Calculated properties

* [Pd(C₅H₇O₂)(OH)(H₂O)] species in an aqueous medium, square planar, singlet, ligand bound by 2 carbonyl O; ligand, in any protonation state: acetylacetonate: ωB97M-V/SMD//B3LYP-D4 with no outer waters lowest Wiberg bond order from Pd to the ligand's carbonyl O 0.33, highest Wiberg bond order from Pd to the ligand's carbonyl O 0.39, Wiberg bond order of the Pd–hydroxide bond 0.47, Pd–O(water) Wiberg bond order 0.24